At the HSE06 level, the N_As–Se_As center in gallium arsenide (charge 0, spin 1/2, about Cs symmetry, nucleus: As with 4 Ga at 2.44 to 2.50 Å, 2.5 Å from the atom with the most spin, mean of 2 alike) (remark: this charge is never the stable one; the cell is far too small for this state; rough, as it's sensitive to the k-mesh; the isotropic part lacks core polarization; in a test radical the isotropic part was over 25% off the all-electron value) shows a principal ⁷⁵As hyperfine value (smallest in size) of 167 MHz, a principal ⁷⁵As hyperfine value (middle in size) of 171 MHz and a principal ⁷⁵As hyperfine value (largest in size) of 190 MHz.